{"compound": "B4C (boron carbide)", "space_group": "Cm", "system": "point defect Pd_i", "method": "r2SCAN with HSE06 band edges", "remark": "a lower state may be missing; less sure for a partly filled d or f shell; the host's gap may be too narrow", "transition level ε(+/0) measured from the VBM [eV]": 0.85, "transition level ε(+/0) measured down from the CBM [eV]": 2.95, "transition level ε(0/2-) measured from the VBM [eV]": 3.36, "transition level ε(0/2-) measured down from the CBM [eV]": 0.44}
{"compound": "the gas-phase dissociative ionization e⁻ + BH(tBu)2 → B(tBu)2 + H⁺ + 2 e⁻", "method": "ωB97M-V//ωB97X-D3(BJ)", "remark": "not checked against measurements", "thermochemical threshold at 0 K [eV]": 17.90}
{"compound": "MoC (molybdenum monocarbide)", "space_group": "P-6m2", "system": "La impurity, rich limits from the elemental reference phases or the onset of spontaneous vacancy formation, neglecting secondary compound phases", "method": "optB86b-vdW on r2SCAN geometries", "remark": "the same calculation in r2SCAN missed its lab check; this route is in doubt", "equilibrium activation energy Q for diffusion via Mo vacancies in the Mo-rich limit, measured from its lowest-energy site [eV]": 7.74, "activation energy for Mo-vacancy-mediated diffusion at equilibrium under C-rich conditions, referenced to the most stable site [eV]": 7.29}
{"compound": "GaN (gallium nitride)", "system": "point defect W_i, charge +2, spin 1, about Cs symmetry, nucleus: Ga with 4 N at 1.89 to 2.05 Å and 1 Ga at 2.62 Å, 3.25 Å from the atom with the most spin, mean of 2 alike", "method": "PBEsol on HSE06 geometries", "⁶⁹Ga quadrupolar coupling constant CQ [MHz]": -27.8, "local spin population from Voronoi analysis [electrons]": 0.008}